r2SCAN run on Ir2Ni (P-3m1), +1% uniaxial strain along [11-20] finished: atomic volume = 13.2 Å³/atom